rev-vdW-DF2 gives SiH3CH3 on Si-precovered (17.7 nm⁻²), Si-terminated Mo3Si(110) (slab cell with a surface area of 1.35 nm²) (remark: this method missed its lab check on clean surfaces; the search may have missed a lower arrangement of the layer; it binds differently on the clean surface) a change in adsorption energy relative to the clean surface (positive = weaker binding) of 0.99 eV.

DFT-r2SCAN gives diffusion of the Si self-interstitial along the coincidence interface of tetragonal MoSi2(110) with Ti(0001) (4:9 surface cells in registry, relative rotation 0.1°, titanium strained by 2.8% and 2.5%) (remark: this method missed its lab check; an idealized interface; metastable, as the host can rebuild around the defect; the defect probably lies lower away from the interface) an energy of the defect at the boundary minus that of the same defect in bulk MoSi2 of -4.40 eV.